Calculated properties

WV2CN2 [I4/mmm] was studied in DFT (PBEsol), where its D_calc equals 9.857 g cm⁻³, its average nearest-neighbour interatomic distance equals 2.054 Å, its cell length a equals 2.966 Å, its unit-cell edge length c equals 12.48 Å and its average W-site bond length (6 nearest neighbors) equals 2.104 Å.
GeSn11 [P31m, no. 157] was studied in DFT (r2SCAN), where its D_calc equals 5.582 g cm⁻³, its average nearest-neighbour interatomic distance equals 2.763 Å, its cell length a equals 7.925 Å, its unit-cell edge length c equals 7.538 Å and its average Sn-site bond length (4 nearest neighbors) equals 2.824 Å.
Within DFT (PBEsol), CuPd5 [P4/mmm, no. 123] is found to have a D_calc of 11.76 g cm⁻³, an average nearest-neighbour interatomic distance of 2.665 Å, a cell length a of 2.732 Å, a unit-cell edge length c of 11.27 Å and an average Pd-site bond length (12 nearest neighbors) of 2.721 Å.
InTeBr [C2/m, no. 12] was studied in r2SCAN+D3(BJ), where its D_calc equals 5.442 g cm⁻³, its average nearest-neighbour interatomic distance equals 2.664 Å, its cell length a equals 14.28 Å, its lattice constant b equals 4.406 Å, its unit-cell edge length c equals 6.807 Å and its β (conventional cell) equals 113.3 °.
Within DFT (r2SCAN), Sn2La2Ge [Cmcm, no. 63] is found to have a D_calc of 6.632 g cm⁻³, an average nearest-neighbour interatomic distance of 3.027 Å, a cell length a of 4.253 Å, a lattice constant b of 30.04 Å, a unit-cell edge length c of 4.607 Å and an average Sn-site bond length (3 nearest neighbors) of 2.890 Å.
C18H16Cl2N4O2Se2 [P-1, no. 2] was studied in HSE06+D3, where its D_calc equals 1.813 g cm⁻³, its average nearest-neighbour interatomic distance equals 1.187 Å, its cell length a equals 6.149 Å, its lattice constant b equals 8.751 Å, its unit-cell edge length c equals 9.381 Å and its mean distance between the Se site and its first-shell neighbors equals 1.832 Å.
Within rev-vdW-DF2, MnGe2F6 [P-1] is found to have a D_calc of 3.519 g cm⁻³, an average nearest-neighbour interatomic distance of 1.921 Å, a cell length a of 5.109 Å, a lattice constant b of 5.138 Å, a unit-cell edge length c of 6.148 Å and an average Mn-site bond length (4 nearest neighbors) of 2.116 Å.
Ta5Ir4Pd [P4/mmm] was studied in DFT (r2SCAN), where its D_calc equals 18.53 g cm⁻³, its average nearest-neighbour interatomic distance equals 2.795 Å, its cell length a equals 2.855 Å, its unit-cell edge length c equals 19.57 Å and its average Ta-site bond length (12 nearest neighbors) equals 2.826 Å.
Cu3AgCo2 [P4/mmm, no. 123] was studied in DFT (r2SCAN), where its D_calc equals 9.325 g cm⁻³, its average nearest-neighbour interatomic distance equals 2.540 Å, its cell length a equals 2.564 Å, its unit-cell edge length c equals 11.28 Å and its average Co-site bond length (12 nearest neighbors) equals 2.548 Å.
Within DFT (r2SCAN), PtZn7 [Fm-3m] (+1.5% biaxial strain in the (110) plane) (remark: doubtful: the k-mesh, or the interpolation on it, may be too coarse) is found to have a D_calc of 9.502 g cm⁻³, an average nearest-neighbour interatomic distance of 2.672 Å, a min. Pt–1NN distance of 2.672 Å and an out-of-plane strain normal to (110) of -1.265 %.
Within DFT (r2SCAN), Sr2Co2CP2 [C2/m] is found to have a D_calc of 5.001 g cm⁻³, an average nearest-neighbour interatomic distance of 2.176 Å, a cell length a of 10.86 Å, a lattice constant b of 3.871 Å, a unit-cell edge length c of 7.040 Å and a β (conventional cell) of 124.6 °.
CuLiSe [P6_3/mmc, no. 194] was studied in DFT (PBEsol), where its D_calc equals 5.090 g cm⁻³, its average nearest-neighbour interatomic distance equals 2.523 Å, its cell length a equals 4.042 Å, its unit-cell edge length c equals 6.892 Å and its average Li-site bond length (12 nearest neighbors) equals 2.901 Å.
Al5Cu4Ni [P3m1, no. 156] was studied in DFT (r2SCAN), where its D_calc equals 5.630 g cm⁻³, its average nearest-neighbour interatomic distance equals 2.535 Å, its cell length a equals 2.727 Å, its unit-cell edge length c equals 20.51 Å and its average Cu-site bond length (12 nearest neighbors) equals 2.637 Å.
Ag5Mn [Cmmm, no. 65] was studied in DFT (r2SCAN), where its D_calc equals 9.632 g cm⁻³, its average nearest-neighbour interatomic distance equals 2.876 Å, its cell length a equals 4.088 Å, its lattice constant b equals 12.30 Å, its unit-cell edge length c equals 4.073 Å and its average Ag-site bond length (12 nearest neighbors) equals 2.892 Å.
Al7Ti [Fm-3m, no. 225] (biaxially strained by +2% in the (001) plane) was studied in DFT (r2SCAN), where its D_calc equals 3.036 g cm⁻³, its average nearest-neighbour interatomic distance equals 2.821 Å, its min. Al–1NN distance equals 2.821 Å, its maximum first-shell Al–neighbour separation r_max equals 2.877 Å and its out-of-plane strain normal to (001) equals -2.005 %.
Zr6CSb [R-3] was studied in DFT (r2SCAN), where its D_calc equals 6.734 g cm⁻³, its average nearest-neighbour interatomic distance equals 2.373 Å, its cell length a equals 8.715 Å, its unit-cell edge length c equals 7.661 Å and its mean distance between the Zr site and its first-shell neighbors equals 2.265 Å.
Within DFT (r2SCAN), ZnCu2Al2Se6 [P1] is found to have a D_calc of 4.753 g cm⁻³, an average nearest-neighbour interatomic distance of 2.374 Å, a cell length a of 6.728 Å, a lattice constant b of 6.729 Å, a unit-cell edge length c of 7.451 Å and a mean distance between the Se site and its first-shell neighbors of 2.404 Å.
Within DFT (r2SCAN), FeCaLiO3 [C2, no. 5] is found to have a D_calc of 3.755 g cm⁻³, an average nearest-neighbour interatomic distance of 2.028 Å, a cell length a of 5.225 Å, a lattice constant b of 10.20 Å, a unit-cell edge length c of 3.126 Å and a β (conventional cell) of 126.7 °.
Zr2Sr2N5 [P4/mmm, no. 123] was studied in DFT (r2SCAN), where its D_calc equals 4.803 g cm⁻³, its average nearest-neighbour interatomic distance equals 2.253 Å, its cell length a equals 4.095 Å, its unit-cell edge length c equals 8.819 Å and its mean distance between the Sr site and its first-shell neighbors equals 3.155 Å.
Within DFT (r2SCAN), VRuCoCd [P4mm] is found to have a D_calc of 9.596 g cm⁻³, an average nearest-neighbour interatomic distance of 2.536 Å, a cell length a of 2.954 Å, a unit-cell edge length c of 6.412 Å and an average Cd-site bond length (14 nearest neighbors) of 2.907 Å.
Bi2BaN2 [I4/mmm, no. 139] was studied in DFT (r2SCAN), where its D_calc equals 8.610 g cm⁻³, its average nearest-neighbour interatomic distance equals 2.637 Å, its cell length a equals 4.663 Å, its unit-cell edge length c equals 10.35 Å and its average Bi-site bond length (4 nearest neighbors) equals 2.456 Å.
ordered Sn0.25Si0.75C2 [P3m1, no. 156] was studied in DFT (PBEsol), where its D_calc equals 4.299 g cm⁻³, its average nearest-neighbour interatomic distance equals 1.739 Å, its cell length a equals 2.783 Å, its unit-cell edge length c equals 17.22 Å and its average C-site bond length (4 nearest neighbors) equals 1.725 Å.
Within DFT (r2SCAN), Ca3BiO6 [R-3] is found to have a D_calc of 4.763 g cm⁻³, an average nearest-neighbour interatomic distance of 2.166 Å, a cell length a of 5.907 Å, a unit-cell edge length c of 14.72 Å and an average Ca-site bond length (6 nearest neighbors) of 2.394 Å.
Pb2SrAs2 [P-3m1, no. 164] was studied in DFT (r2SCAN), where its D_calc equals 6.937 g cm⁻³, its average nearest-neighbour interatomic distance equals 3.004 Å, its cell length a equals 5.138 Å, its unit-cell edge length c equals 6.825 Å and its average Pb-site bond length (4 nearest neighbors) equals 3.014 Å.
In4SiS3 [Cmmm, no. 65] was studied in DFT (r2SCAN), where its D_calc equals 5.509 g cm⁻³ and its average nearest-neighbour interatomic distance equals 2.761 Å.
Ag2Rh4HfSi [P4/mmm, no. 123] was studied in DFT (r2SCAN), where its D_calc equals 11.57 g cm⁻³, its average nearest-neighbour interatomic distance equals 2.655 Å, its cell length a equals 4.321 Å, its unit-cell edge length c equals 6.408 Å and its mean distance between the Ag site and its first-shell neighbors equals 2.804 Å.
Within DFT (r2SCAN), Mo6BaKSe6 [P-6, no. 174] is found to have a D_calc of 6.349 g cm⁻³, an average nearest-neighbour interatomic distance of 2.751 Å, a cell length a of 9.076 Å, a unit-cell edge length c of 4.495 Å and an average Se-site bond length (4 nearest neighbors) of 2.697 Å.
Within DFT (r2SCAN), Rh5Ni3Nb4 [Pm, no. 6] is found to have a D_calc of 10.21 g cm⁻³, an average nearest-neighbour interatomic distance of 2.506 Å, a cell length a of 4.846 Å, a lattice constant b of 8.226 Å, a unit-cell edge length c of 4.912 Å and a β (conventional cell) of 118.1 °.
Within hybrid DFT (HSE06), Ag2MnMgCs2S4 [C222, no. 21] is found to have a D_calc of 4.081 g cm⁻³, an average nearest-neighbour interatomic distance of 2.633 Å, a cell length a of 6.246 Å, a lattice constant b of 14.37 Å, a unit-cell edge length c of 6.248 Å and an average Mn-site bond length (4 nearest neighbors) of 2.466 Å.
Pt2Ti [I4_1/amd, no. 141] was studied in DFT (PBEsol), where its D_calc equals 16.27 g cm⁻³, its average nearest-neighbour interatomic distance equals 2.709 Å, its cell length a equals 3.881 Å, its unit-cell edge length c equals 23.75 Å and its average Ti-site bond length (12 nearest neighbors) equals 2.769 Å.
Within hybrid DFT (HSE06), Ga2Ca3O6 [R-3c, no. 167] is found to have a D_calc of 3.851 g cm⁻³, an average nearest-neighbour interatomic distance of 1.915 Å, a cell length a of 9.535 Å, a unit-cell edge length c of 11.69 Å and an average Ca-site bond length (10 nearest neighbors) of 2.697 Å.
Within r2SCAN+D3(BJ), Ga5AlN5As [P-6m2, no. 187] is found to have a D_calc of 5.125 g cm⁻³, an average nearest-neighbour interatomic distance of 1.978 Å, a cell length a of 3.426 Å, a unit-cell edge length c of 16.60 Å and an average Ga-site bond length (3 nearest neighbors) of 1.978 Å.